{"formula": "Sr3CdNb2O9", "sg": "P-3m1", "xc": "PBE", "calculated band gap [eV]": 2.98}
{"formula": "Na4SnS4", "sg": "P-42_1c", "case": "uniaxially strained by -1% along [110]", "xc": "HSE06@PBE", "calculated minimum direct band gap [eV]": 3.039}
{"formula": "CdTe", "case": "biaxially strained by -1% in the (001) plane", "xc": "PBEsol", "lowest zone-center optical phonon frequency (negative if imaginary) [cm^-1]": 142.7}
{"formula": "Mn3AgN", "sg": "P-4m2", "case": "-1% biaxial strain in the (001) plane", "xc": "PBE", "calculated band gap [eV]": 0.00}
{"formula": "BaCdSb2", "sg": "I4/mmm", "case": "-4.5% biaxial strain in the (001) plane", "xc": "PET-OMAD-S (machine-learned potential)", "strain energy Es [meV per atom]": 38.03, "average in-plane stress (σxx + σyy)/2 (tensile > 0) [GPa]": -4.521}
{"formula": "L12 NiPt3", "sg": "Pm-3m", "xc": "rev-vdW-DF2", "near-Fermi-level density of states (DOS, window half-width ≈ 0.2 eV) [states/eV per atom]": 1.644, "⟨vF⟩ [10⁵ m/s]": 3.032, "spin polarization ratio near the Fermi energy [%]": -39.54, "VRH shear modulus G [GPa]": 87.07, "VRH Young's modulus [GPa]": 234.0, "C11 [GPa]": 333.5}
{"formula": "Ti3Si3N8", "sg": "R3", "xc": "PBE", "CBM effective mass [m0]": 1.65}
{"formula": "BaEuSnS4", "sg": "P21/c", "xc": "PBE+U", "enthalpy of formation [eV/atom]": -1.69}
{"formula": "Ga3AlSb2As2", "sg": "Cm", "xc": "SevenNet-0 (machine-learned potential)", "lowest zone-center optical phonon frequency (negative if imaginary) [cm^-1]": 48.41}
{"formula": "Cu2Br3", "sg": "R-3c", "xc": "PET-OMat-S (machine-learned potential)", "enthalpy of formation [eV/atom]": -0.38}
{"formula": "CdZnGe4O10", "sg": "Amm2", "case": "biaxially strained by -1.6% in the (001) plane", "xc": "PBEsol", "largest Zn–ligand distance in the first coordination shell [Å]": 2.283, "strain perpendicular to the (001) plane [%]": 2.026}
{"formula": "Mg2CdZn3O6", "sg": "R3", "xc": "PET-OMat-S (machine-learned potential)", "remark": "without LO-TO splitting", "highest phonon wavenumber at q = 0 (without LO–TO splitting) [cm^-1]": 562}